Simulation summary

Sc₂Te₃ (Immm, #71) by PBEsol -> calculated band gap 0.00 eV
Ni₅InTe (P4/mmm, #123) by r²SCAN -> mean density of states in a window of roughly ±0.2 eV centred on EF 0.574 states/eV per atom
Mg₂Cd₂S₃Te (Cmmm, #65) by AM05 (remark: without LO-TO splitting) -> highest optical phonon frequency at Γ 269 cm^-1
WCu₂Ag (P4/mmm, #123), lattice parameters set to WPd₂Ag values by AM05 -> mean density of states in a window of roughly ±0.2 eV centred on EF 0.576 states/eV per atom, ⟨vF⟩ 4.600 10⁵ m/s
TaW₃ (Immm, #71), ε_biax = +2% in the (001) plane by rev-vdW-DF2 -> softest optical mode frequency at q = 0 (negative if unstable) 146.9 cm^-1
Ag₂HgSnS₃Se (Cm, #8) by HSE06 -> atomic volume 25.7 Å³/atom
Ba₂HFBr₂ (P4̄m2, #115) by PBEsol -> formation energy per atom -2.40 eV atom⁻¹
CaLaRhCu (Amm2) by PBEsol -> softest optical mode frequency at q = 0 (negative if unstable) 78.87 cm^-1